Computed values

CdPb3Se4 in P4/mmm, biaxial ε_∥ = +2%, (100) plane by MS2 → calculated E_g 0.00 eV
BaGa in P-1 by r2SCAN → calculated E_g 0.00 eV
CrTa7 in I4/mmm, in the unit cell of V7Cr by HSE12s → calculated E_g 0.00 eV
In4Sb2SeSn in I-42m by HSE12s → calculated E_g 0.16 eV
Cl6MgTi in P3 by PBEsol → calculated E_g 1.18 eV
Ga4As3Bi in P-43m by HSE06 → calculated E_g 0.32 eV
F4Ge in Fdd2 by HSE06+D3(BJ) → calculated E_g 7.89 eV
CuF6Ti in I4/m by HSE06 → calculated E_g 3.87 eV
Ba2O2PbS2 in P21/m by DSH → calculated E_g 2.88 eV
Bi2Cu2In3 in C2/m by HSE12 → calculated E_g 0.00 eV
Al3Ca3NbO14Sn2 in P321 by TASK → calculated E_g 4.67 eV
TaW2S4Se2 in P3m1 by HSE03 → calculated E_g 0.00 eV
GeHgO3 in R-3c by MN12-SX → calculated E_g 1.51 eV
C4Te6 in P21/c by HSE06+D3(BJ) → calculated E_g 0.91 eV
Cd2CuGaS4 in Pmn21 by r2SCAN → calculated E_g 1.08 eV
Sn3STe2 in Cm by r2SCAN → calculated E_g 0.33 eV
CoGa5Hf in P4/mmm by r2SCAN → calculated E_g 0.00 eV
GaMgPt in P63/mmc by HSE06 → calculated E_g 0.00 eV
GeHgLi2S2Se2 in Fmm2, +2% equibiaxial strain in (001), other strain components zero by GW (G0W0 from HSE06) → calculated E_g 2.58 eV
Co5Cu in Cmmm, biaxial ε_∥ = +0.75%, (100) plane by HSE06 → calculated E_g 0.00 eV
C4H3N3 in Pc, +4.5% uniaxial strain along [001] by HSE06+D3 → calculated E_g 5.44 eV
Cu2InGaS4 in I-42m, at 3 GPa by HSE06 → calculated E_g 1.62 eV
Co8Hf3Sc in R3m by LDA → calculated E_g 0.00 eV
CuNiRhRu in Cmm2 by r2SCAN → calculated E_g 0.00 eV
Br2Cl2CuTl2 in I4/mmm, biaxial ε_∥ = +1%, (110) plane by PBEsol → calculated E_g 0.00 eV
Ta2V3N5 in P-6m2 by r2SCAN → calculated E_g 0.00 eV
Fe2Ge3Nb2Sc2Si in Cm, biaxial ε_∥ = +0.75%, (100) plane by SG4 → calculated E_g 0.00 eV
Co6MoNb in P4/mmm by PBEsol → calculated E_g 0.00 eV
Ag3Cd2O6P in C2/m by PBEsol → calculated E_g 0.33 eV
BeHg9Mg2S6Te6 in Cm by B3LYP → calculated E_g 0.62 eV
Al8IrNi2PtRh4 in Imm2, under uniaxial strain of -3% in the [001] direction by BEEF-vdW → calculated E_g 0.00 eV
Al8Ir in I4/mmm, biaxial ε_∥ = -2.25%, (110) plane by HSE06 → calculated E_g 0.00 eV